Calculated properties

trigonal CMn2Zn2 (space group P-3m1, #164) / r²SCAN / crystal density: 6.99 g/cc / formation energy with respect to competing phases: 14 meV/atom / cohesion energy: 3.49 eV per atom / DOS at the Fermi level: 0.27 per eV per atom
monoclinic F7TaTi (space group Cm, #8) / r2SCAN+U+rVV10 / crystal density: 4.78 g/cc / formation energy with respect to competing phases: 90 meV/atom
Sc6Zr3Ru4Cd2Zn3 (space group P-3m1) / r2SCAN+rVV10 / crystal density: 6.92 g/cc / formation energy with respect to competing phases: 36 meV/atom / cohesion energy: 4.82 eV per atom / DOS at the Fermi level: 0.57 per eV per atom
HgTeS3 (space group P21) / r²SCAN / crystal density: 5.15 g/cc / formation energy with respect to competing phases: 79 meV/atom / cohesion energy: 2.34 eV per atom
Sc2GaB2 (space group P-6m2) / r²SCAN / crystal density: 4.29 g/cc / formation energy with respect to competing phases: 117 meV/atom / cohesion energy: 5.35 eV per atom / DOS at the Fermi level: 0.61 per eV per atom
orthorhombic AsFrRb2 (space group Cmcm, #63) / r²SCAN / crystal density: 4.76 g/cc
rhombohedral As2CdSn2 (space group R-3m, #166) / r2SCAN+rVV10 / crystal density: 6.72 g/cc / formation energy with respect to competing phases: 86 meV/atom / cohesion energy: 2.94 eV per atom / DOS at the Fermi level: 0.14 per eV per atom
VB2O4 (space group Cc) / r2SCAN+U / crystal density: 3.42 g/cc / formation energy with respect to competing phases: 86 meV/atom
tetragonal Ge2SiSr2 (space group P41212, #92) / r²SCAN / crystal density: 4.15 g/cc / formation energy with respect to competing phases: -25 meV/atom / cohesion energy: 3.82 eV per atom / DOS at the Fermi level: 0.19 per eV per atom
tetragonal Hf2MoSb2V (space group P-4m2, #115) / r²SCAN / crystal density: 10.63 g/cc / formation energy with respect to competing phases: 156 meV/atom / cohesion energy: 4.99 eV per atom / DOS at the Fermi level: 0.65 per eV per atom
cubic BiNb6W (space group F4132, #210) / r²SCAN / crystal density: 10.62 g/cc / formation energy with respect to competing phases: -1 meV/atom / cohesion energy: 6.14 eV per atom / DOS at the Fermi level: 0.89 per eV per atom
monoclinic Au2O3Zn2 (space group C2/c, #15) / r²SCAN / crystal density: 9.67 g/cc / formation energy with respect to competing phases: 192 meV/atom / cohesion energy: 3.41 eV per atom